Computed values

Cd4SSe3 in Amm2, #38 by hybrid DFT (HSE06) => volume 28.1 Å³ per atom
NbNi4Ag in F-43m by DFT (PBEsol) => highest zone-centre vibration of the computed cell 409.6 cm⁻¹, Poisson's ratio (Hill average) 0.298, longitudinal speed of sound in a polycrystal 6.045 km/s, transverse speed of sound in a polycrystal 3.245 km/s, elastic Debye temperature 467.7 K
Ge2Bi2Se5 in Cm, (010) surface, 5.7 Å film by DFT (r2SCAN) => surface energy 0.10 J/m²
Hf3Ti7Ga3Sb3 in P-62m, neutral Sb-on-Hf antisite, 32-atom cell by HLE17 => density of states within about 0.4 eV of the Fermi level 0.909 states/eV per atom
Ni3Si in I4/mmm, neutral Ni vacancy (site 3 of 3), 32-atom cell by DFT (LDA) => density of states within about 0.4 eV of the Fermi level 0.896 states/eV per atom
BaGdO3 in R-3c, #167, (10-10) surface, d_slab = 7.1 Å by hybrid DFT (HSE06) => calculated band gap 1.53 eV
BeZnTe2 in I-42d, #122 by TM => hole mass (harmonic mean over directions) 0.278 m_e
Rb2PdF6 in Fm-3m, #225, (111) surface, d_slab = 4.9 Å by BEEF-vdW (remark: doubtful: it includes the strain energy of another functional's geometry) => surface energy 0.17 J/m²
Hf5Ti3C8 in C2/m, #12 by DFT (r2SCAN) => volume 12.3 Å³ per atom
Cd7ZnO8 in P4/mmm, #123, substitutional Sb on the Cd site (Sb_Cd) (site 3 of 4), on 1 of 14 sublattice sites by optPBE-vdW => density of states within about 0.4 eV of the Fermi level 0.058 states/eV per atom
PtZn2Al in P63/mmc, neutral Pt-on-Zn antisite, 32-atom cell by MN12-L => density of states within about 0.4 eV of the Fermi level 0.247 states/eV per atom
K2NiF4-type Ba2SnO4, substitutional Ge on the O site (Ge_O) (next to 1 Sn), on 1 of 20 sublattice sites by hybrid DFT (HSE06) => calculated widest gap near the Fermi level 1.687 eV, calculated gap between filled and empty levels 1.687 eV, net spin moment of the cell 2 μB, largest spin moment on one atom 0.724 μB
SrSeO4 in Cmcm, #63, (001) surface, d_slab = 11.3 Å by TASK => ionization potential 7.61 eV
Pb7S4Se3 in P1, #1, substitutional Te on the Se site (Te_Se) (site 2 of 3), on 1 of 6 sublattice sites by PET-OMat-S (machine-learned potential) => substitution energy 0.59 eV
Pd4Pt2CoAl2 in Cm, #8 by SOGGA => net magnetic moment 0.26 μB per atom
Cu8P in I4/mmm, #139 by DFT (PBEsol) => bulk modulus 166 GPa
MgCd3Te4 in Amm2, Bi substituting for Cd (site 1 of 2), 8.33% Bi by hybrid DFT (HSE06) => calculated widest gap near the Fermi level 0.942 eV, calculated gap between filled and empty levels 0.515 eV, net spin moment of the cell 0.999 μB, largest spin moment on one atom 0.328 μB
mitrofanovite Pt3Te4, (11-20) surface, d_slab = 8.0 Å by DFT (r2SCAN) => work function 4.82 eV
MgTiPtPd in F-43m, #216, neutral Pt antisite on the Mg site (Pt_Mg), supercell of 32 atoms by DFT (r2SCAN) => mean outward shift of the defect site's first shell of neighbours 0.095 Å, largest shift of a host atom 0.122 Å
ZrMo3S7Te in P3m1, #156 by vdW-DF2 => density of states within about 0.4 eV of the Fermi level 0.196 states/eV per atom
Ti4Ni5Ag3Al4 in P-43m, #215 by DFT (PBEsol) => formation energy -0.39 eV per atom
GaAl5P6 in P-4m2, #115, substitutional B on the Al site (B_Al) (site 3 of 3), on 1 of 20 sublattice sites by DFT (PBEsol) => substitution energy 1.57 eV
Zr3Se2Te4 in P-3m1, As substituting for Se, 1 in 8 by MACE-MPA-0 (machine-learned potential) (remark: doubtful: it includes the strain energy of another functional's geometry) => substitution energy 1.86 eV
L12 Ni3Sn in Pm-3m, #221, substitutional Ir on the Ni site (Ir_Ni), on 1 of 24 sublattice sites by DFT (PBEsol) => density of states within about 0.4 eV of the Fermi level 0.885 states/eV per atom